Simulation summary

α-cristobalite SiO₂(101) with single silanols (one OH per surface Si) at 4.9 per nm², reaction O-Ta(NMe2)4* + O → O-Ta(NMe2)3(NMeCH2)* + OH (hydrogen abstraction by a radical; following O-H* + Ta(NMe2)5 → O-Ta(NMe2)4* + HNMe2; the grafted Ta is bonded to one O of the surface), 1.63 nm² cell; r2SCAN+rVV10 (remark: not checked against measurements); best-site reaction energy including product desorption, from separated reactants to separated products (best of the sites found) -0.73 eV
indium gallium oxide (amorphous, 1 In per 5 Ga), Ga atom (bonded to 5 O; 3.71 Å from the defect) at an O vacancy holding one H (charge -1; as H on metal; the missing O was bonded to 3 Ga; nearest metals Ga at 2.0 Å, Ga at 2.2 Å, Ga at 2.2 Å, Ga at 3.4 Å and In at 3.5 Å); LAK on r2SCAN geometries (remark: such values missed their lab check; a learned potential made the glass; it may ionize in a larger cell; metals trap two of the electrons, and in HSE06 such forms are almost never as stable as charge +1); quadrupole interaction constant C_Q of the ⁷¹Ga nucleus 11.4 MHz
a bilayer of WSSe (S-W-Se from the bottom) on WSSe (Se-W-S from the bottom) sliding from AbA BcB to AbA CaC stacking, under a vertical pressure of 8 GPa, sites lettered from the bottom, anions in capitals; optB86b-vdW (remark: not checked against measurements; sensitive to the choice of valence shells); potential energy barrier for sliding one layer over the other 60.38 meV per unit cell; energy barrier per unit area for interlayer sliding 6.677 meV/Å^2; peak shear stress between the layers 1787 MPa
indium zinc oxide (amorphous, 1 In per 3 Zn), O atom (neighbours Zn at 2.05 Å (which has 4 O), In at 2.07 Å (5 O), In at 2.15 Å (5 O), In at 2.39 Å (5 O); 3.62 Å from the defect) at an O vacancy holding one H (charge -1; as H on metal; the missing O was bonded to 2 In and 2 Zn; nearest metals Zn at 1.9 Å, In at 1.9 Å, Zn at 2.1 Å, In at 2.4 Å and Zn at 2.7 Å); LAK ΔSCF on r2SCAN geometries (remark: not checked against measurements; a learned potential made the glass; it may ionize in a larger cell; metals trap two of the electrons, and in HSE06 such forms are almost never as stable as charge +1; without the cell's charged background, about 0.2 eV higher per unit of positive charge); ΔBE(O 1s) relative to the O mean in the defect-free film -0.01 eV
Si-Ge bond breaking by F⁻(aq) in SiGe modeled as a SiH₂(GeH₃)-GeH₃ cluster, 1 further explicit water, etchant at 1 mol/L, associative path; ωB97M-V/SMD//B3LYP-D4 (remark: this method missed its lab check; no saddle was found, so a constrained structure stands in for it; with so few waters the separated reactants lie too high, so the etchant seems too reactive); G(TS2) − G(separated reactants) for the Si–Ge bond-breaking step at 25 °C 22.5 kJ/mol; Gibbs free energy of TS3 (Si-O bond formation) relative to the separated reactants at 25 °C 29.6 kJ/mol
bare TiO₂ rutile (110) surface, F atom (in C5HF6O2; bonded to C; one of 6 alike) of reacted hexafluoroacetylacetone (enol) (split into C5HF6O2 (on Ti) and H (on O)), coverage 0.87 per nm²; HSE06 ΔSCF on r2SCAN+rVV10 geometries (remark: not checked against measurements; other products may be lower); F 1s binding energy shift with respect to F bonded to C in Hhfac vapor, average of 6 like atoms -0.81 eV
gaseous CF3CH2OH, name: 2,2,2-trifluoroethanol; binary-encounter-Bethe (BEB) theory on G0W0 levels//ωB97X-D3(BJ) (remark: not checked against measurements); total ionisation cross section σ_ion for 12 eV electrons 0.00145 Å²; total ionisation cross section σ_ion for 15 eV electrons 0.232 Å²; total ionisation cross section σ_ion for 20 eV electrons 1.41 Å²; total ionisation cross section σ_ion for 30 eV electrons 4.25 Å²; total ionisation cross section σ_ion for 50 eV electrons 7.42 Å²; total ionisation cross section σ_ion for 70 eV electrons 8.71 Å²
ordered Mg₀.₁₂₅Zn₀.₈₇₅Se (F4̄3m, No. 216), Ag at the Mg position, an ordered alloy; DFT (r2SCAN); minimum Ag–Se interatomic distance in charge state 0 2.56 Å; off-center displacement of Ag (charge state 0) 0.02 Å; minimum Ag–Se interatomic distance in charge state -1 2.59 Å; off-center displacement of Ag (charge state -1) 0.02 Å
bare tetragonal SrTiO3(001), TiO2-ended, ordered monolayer of the sulfonic acid C6H6O3S (R-SO3H → RSO3* + H*, R = phenyl, H* on a surface anion), 3.3 molecules per nm², 1 per cell; rev-vdW-DF2; number of adsorbate–surface bonds averaged over the molecules 2 per molecule; average O–Ti bond length (molecule–surface) 2.06 Å
Ga–N bond cleavage in GaCl₂(H₂O)-NHGa(OH)₂(H₂O) (a cluster model of GaN) by H₃PO₄ in aqueous solution, 3 further explicit waters, etchant at 1 mol/L, a path on which the metal first binds the new group; ωB97M-V/SMD//B3LYP-D4 (remark: this method missed its lab check; the metal has fewer neighbors than in many solids, so may react far more easily than its film; the metal may hold too few waters; ωB97M-V's barriers on metals are below measured ones; forms with a further bridge, which can be much lower, were left out); overall free-energy barrier ΔG‡ (25 °C, largest climb from the reactants or any earlier minimum) 58.7 kJ/mol; log10(k_Eyring/s⁻¹) per bond at 25 °C with 1 mol/L etchant 2.5
volume diffusion of Sn in fcc Rh; RPBE (remark: the same calculation in r2SCAN missed its lab check); total activation energy for diffusion 3.16 eV
zircon-type HfSiO₄, pair made of La at the Hf position and B at the Si position, charge 0, Cs symmetry, local vibrational mode: the 3rd highest of 3, in a phonon gap; DFT (r2SCAN); fraction of the mode's kinetic energy on one O atom 1.57 Å from the defect B atom 0.32; fraction of the mode's kinetic energy on one O atom 1.50 Å from the defect B atom 0.26; fraction of the mode's kinetic energy localized on the defect's B atom 0.20; KE(O)/KE(mode) for O at 1.38 Å from defect B (higher ratio of 2 such atoms) 0.09; kinetic energy distribution (KED) fraction for the more weakly contributing of 2 O atoms located 1.38 Å from the defect B 0.09
bixbyite In₂O₃ (Ia3̄, No. 206), pair made of Mg at the In position and Mg at the In position, charge -1, spin 1/2, on the In site with 6 O at a mean 2.18 Å and the In site with 6 O at a mean 2.19 Å, about C1 symmetry, nucleus: Mg with 6 O at 2.10 to 2.18 Å, part of the defect, 2.1 Å from the atom with the most spin; hybrid DFT (HSE06) (remark: this charge is never the stable one; the sign means little, as η is near 1); ²⁵Mg quadrupolar coupling constant CQ 4.33 MHz; EFG asymmetry parameter η 0.92
polar orthorhombic (Pca21) HfO2 with Ce on 6.25% of the cation sites, clamped to the polar phase's (001) plane at +3% biaxial strain, in its own lowest orientation, one quasi-random Hf30Ce2O64 cell; HSE06 on r2SCAN+rVV10 geometries (remark: not checked against measurements); calculated band gap (counting any defect levels) 3.89 eV
wurtzite Al₀.₈₆Sc₀.₁₄N(0001) capacitor with N-terminated MoN(0001) electrodes under short-circuit boundary conditions, 8 cation planes thick, ordered alloy with zigzag chains of the rarer cation, NiAs-type MoN strained to fit the film, abrupt single-domain model, at the interface that the polarization points toward; r2SCAN+rVV10 (remark: not checked against measurements; an electrode reconstructed); height of the first electrode layer above the film's outermost cations 1.83 Å; intralayer buckling of the electrode's 1st layer 0.11 Å; QTAIM charge per unit area on the closer half of the electrode -7.01 e/nm²; average net Bader charge of the outermost N in the film -2.27 e; max. height of film N above the film's terminating cation layer -0.54 Å
single Fe adatom at a close-packed step of Nb(110); DFT (PBEsol) (remark: the adatom is metastable, as it's lower once it enters or rearranges the surface); closest Nb contact distance at the base of the step 2.32 Å; adatom Bader charge at the step's foot -0.54 e; Hirshfeld local magnetic moment magnitude at the bottom of the step 2.01 Bohr magnetons
undercoordinated Ge site (one dangling bond, three bonds to Ge) occupied by Sb instead of Ge near the interface between a film of GeO₂ and its Ge(001) substrate, 1.4 Å into the Ge from interface 2; TASK (remark: one site in one model; shallow levels aren't counted); stable charge state at the Ge VBM 0.00 e; stable charge state at the Ge CBM -2 e
thermal-mode ALD W on W(110) (precursor: WOF₄, co-reactant: CH₃CH₂OH), doses: 10 Pa for 2 s then 100 Pa for 10 s, with 5 s purges; a mean-field microkinetic model on optB88-vdW//rev-vdW-DF2 (worse than guessing on published processes) (remark: this model missed its lab check; saturation is unsure, as dense layers rebuild the surface; no growth of W, with solid C favoured; that may be false, as this functional puts deposition too far uphill); net areal density of W atoms added per cycle at 100 °C 0.00 atoms/nm²; net areal density of W atoms added per cycle at 300 °C 0.00 atoms/nm²; net areal density of W atoms added per cycle at 400 °C 0.00 atoms/nm²
Mo atom inserted into amorphous Sc₂O₃, charge +1, Fermi level at mid-gap, mean over cells' lowest sites; DD-PBE0 on r2SCAN geometries (remark: not checked against measurements; a learned potential made the glass; charge or spin leaves the guest in some cells; an electronic state is unsure); insertion energy relative to an isolated Mo atom -2.71 eV
a-La₂O₃-coated a-HfO₂, O atom (bonded to 4 La at 2.25 to 3.15 Å; 6.3 Å from the defect's centre; 4.9 Å into the amorphous La2O3 from the other interface) at an O vacancy (charge +2; 3.5 Å into the amorphous La2O3 from the interface) in a stack; r2SCAN ΔSCF on HSE06 geometries (remark: atoms' shifts narrowly missed their lab check; one small model of the interface; includes a wider rearrangement of the stack); O 1s core-level shift relative to the same atom in the defect-free structure 0.17 eV
amorphous In-Ga-Zn oxide (In:Ga:Zn = 4:1:1), Zn atom (bonded to 4 O at 1.95 to 2.14 Å), defect-free, quenched sample 6; r2SCAN with semicore states (remark: such values missed their lab check; a learned potential made the glass); ⁶⁷Zn NMR quadrupolar coupling parameter C_Q 22.7 MHz
aqueous deprotonation reaction [Mn(C₂H₇O₇P₂)(H₂O)₄]⁺ → [Mn(C₂H₆O₇P₂)(H₂O)₄] + H⁺, ligand, in any protonation state: 1-hydroxyethane-1,1-diphosphonate; ωB97M-V/SMD//B3LYP-D4 with no outer waters and a literature proton hydration energy (remark: this method missed its lab check; the method's mean absolute error on like measurements is 4.1 log units); acid dissociation exponent at 25 °C -3.3; standard Gibbs free energy of reaction at 25 °C -18.9 kJ/mol
Sn-O scission by HF(aq) in Sn(CH₃)₂(OH)-OSn(OH)₂CH₃ (Sn-oxo resist cluster model), 3 further explicit waters, etchant at 1 mol/L, a path on which the metal first binds the new group; LC-ωPBE-D3(BJ)/SMD//B3LYP-D4 (remark: this method missed its lab check; includes the metal's uptake of water; the metal may hold too few waters; forms with a further bridge, which can be much lower, were left out); ΔGRC relative to isolated reactants (T = 25 °C) -15.3 kJ/mol; Gibbs free energy of the first transition state (Sn-F bond formation and 3 H transfers) relative to the separated reactants at 25 °C 1.1 kJ/mol; free energy of intermediate 1 (bond not yet cleaved, new ligand other than water bound to the metal) at 25 °C with respect to the separated reactants -29.0 kJ/mol; TS2 free energy vs. free reactants (2 H transfers, 25 °C) -7.6 kJ/mol; ΔG(IM2) relative to isolated reactants (bond unbroken, new metal-bound group other than H₂O, T = 25 °C) -32.7 kJ/mol; Gibbs free energy of the product complex relative to the separated reactants at 25 °C -19.3 kJ/mol
isolated Hf⁰–Hg⁰ atom pair, lowest electronic state found, spin-unrestricted; scalar-relativistic r2SCAN; ⟨S²⟩ at 1.6 Å 6.01; ⟨S²⟩ at 1.8 Å 6.01; ⟨S²⟩ at 2 Å 6.01; ⟨S²⟩ at 2.2 Å 2.14; ⟨S²⟩ at 2.4 Å 2.15; ⟨S²⟩ at 2.6 Å 2.15
indium gallium oxide (amorphous, 1 In per 1 Ga), O atom (neighbours Ga at 1.86 Å (which has 4 O), In at 2.09 Å (5 O), In at 2.12 Å (6 O)), defect-free, quenched sample 8; DFT (r2SCAN) (remark: not checked against measurements; a learned potential made the glass); O 1s BE shift (initial state only) vs. mean O BE of the defect-free film 0.07 eV
isolated W adatom on the bare NiAl(110) surface; rev-vdW-DF2 (remark: the same calculation in r2SCAN+rVV10 missed its lab check on barriers); ΔE_hop, easy direction 1.006 eV
bare Pt(111) surface, band of the Mo-O stretch of O bonded to Mo and Pt (one mode per cell) at the reacting site after the step MoO2Cl2 → MoO2Cl* + Cl*, 1.1 nm² cell; DFT (PBEsol) (remark: the product may have lower forms); d_avg of the bonds involved in the stretching mode 1.772 Å
AlTa₂C (P6₃/mmc, No. 194), bound B–vacancy pair, with the vacancy on the C site,; r2SCAN+rVV10 on rescaled r2SCAN geometries (remark: not checked against measurements; the lowest interstitial has a host atom off its site, which may take a high barrier to reach; in the undisturbed crystal it would dissolve less, bind to vacancies more strongly and perhaps move faster); common logarithm of the vacancy content per matrix atom that puts half of the B in B–vacancy complexes at 100 °C -40.9; common logarithm of the vacancy content per matrix atom that puts half of the B in B–vacancy complexes at 400 °C -22.6; common logarithm of the vacancy content per matrix atom that puts half of the B in B–vacancy complexes at 800 °C -14.1
transfer of one chlorine atom from SiH₃Cl* to the surface, leaving SiH₃*, on CoSi(100) (Co/Si-terminated, 3.4 preadsorbed CH₂CHCH₂/nm²), 1.17 nm² cell; rev-vdW-DF2 (remark: this method missed its lab check on clean surfaces' barriers; the layer rearranges into a higher form than its reference, and a lower one may exist; it may split as it lands); activation energy from the adsorbed reactant 0.70 eV
(La, Sc) co-doped Ruddlesden-Popper Sr₄Ti₃O₁₀ (2 La on Sr sites and 2 Sc on Ti sites per 2 formula units), lowest arrangement found, stress-free, space group P1, the ideal Ruddlesden-Popper cell's axes a ≤ b, single domain at 0 K and fixed strain; DFT (LDA) (remark: the same calculation in r2SCAN+rVV10 missed its lab check; the Ruddlesden-Popper cell can't hold tilts that may lower it); static relative permittivity εr (lowest principal value) 24.6; intermediate principal value of the static permittivity tensor 66.9; maximum principal static relative permittivity 84.9
GaSe(1L)/In₂Te₃(1L) stack (polar In₂Te₃, α-In₂Se₃ prototype), 2×2 on √3×√3 cells, rotated by 30°, the polar layer strained to fit, the polar layer's dipole away from GaSe, which lies on its sixfold side; HSE06 on r2SCAN+rVV10 geometries (remark: not checked against measurements); conduction-band offset (CBO) of GaSe with respect to the polar layer 1.292 eV; conduction band edge Ec of GaSe with respect to the vacuum level beneath the polar layer -2.353 eV
aqueous oxidation of the Si-Si bond of SiH-Si at a corner of a ten-atom cage cut from silicon and capped with H, as on a (111) face (a cluster model of silicon) by H2SO5, 3 further explicit waters, etchant at 1 mol/L, its parts already together, one-step oxidation; LC-ωPBE-D3(BJ)/SMD//B3LYP-D4 (remark: this method missed its lab check); ΔGRC relative to isolated reactants (T = 25 °C) 22.4 kJ/mol; ΔGTS relative to separated reactants, 2 Si-O bond formations, Si-Si scission, O-O scission and transfer of 2 H, 25 °C 159.9 kJ/mol; Gibbs free energy of the product complex relative to the separated reactants at 25 °C -438.6 kJ/mol